When the 99Ru Mössbauer spectrum of Sc2RuP (Amm2) is calculated with r2SCAN, the isomer shift against Ru metal (Ru) is -0.09 mm/s, the quadrupole coupling (Ru) is 0.45 mm/s, the field gradient Vzz (Ru) is 5.82 ×10²¹ V/m² and the field gradient's asymmetry (Ru) is 0.95.

We ran r2SCAN on Pd2Ni2TiZr2As4 (Pm) and found that its states at the Fermi level per eV per atom of its element (Zr 4d) is 0.17, its states at the Fermi level per eV per atom of its element (Ti 3d) is 0.27, its states at the Fermi level per eV per atom of its element (Ni 3d) is 0.14, its states at the Fermi level per eV per atom of its element (Pd 4d) is 0.060, its states at the Fermi level per eV per atom of its element (As 4s) is 0.003 and its states at the Fermi level per eV per atom of its element (As 4p) is 0.061.

We ran HSE06 on Rh3InSnS2 (R-3m) and found that its calculated band gap with spin-orbit coupling is 0.00 eV.

When Sr2As2O7 (strontium pyroarsenate) (C2/m) is calculated with r2SCAN, the mean Bader basin volume (Sr) is 18.0 Å³, the mean Bader basin volume (As) is 7.8 Å³ and the mean Bader basin volume (O) is 18.1 Å³.